{"formula": "[WO2(C2H3O2)(OH)3]²⁻ dianion in the aqueous phase", "case": "distorted octahedral, singlet, ligand bound by 1 carboxyl O; ligand, in any protonation state: acetate", "xc": "B3LYP-D4/C-PCM with no outer waters", "W–O(carboxyl) bond length [Å]": 2.335, "shortest bond length from W to oxo [Å]": 1.751, "longest bond length from W to oxo [Å]": 1.772, "d_min(W–OH) [Å]": 1.958, "longest W–O(hydroxide) bond length [Å]": 2.059}